Computed values

formula & space group & method & result \\
\hline
Rb$_{4}$Mg$_{4}$RhBi$_{3}$ & No. 12 & r2SCAN meta-GGA & density 4.73 g/cc; decomposition energy ΔE$_{d}$ (compound minus competing phases) 165 meV/atom; cohesive energy 2.24 eV atom⁻¹ \\
Bi3Se3S & P21/m & r2SCAN+rVV10 & density 7.49 g/cc; decomposition energy ΔE$_{d}$ (compound minus competing phases) 101 meV/atom; cohesive energy 3.01 eV atom⁻¹; DOS at the Fermi level 0.37 per eV per atom \\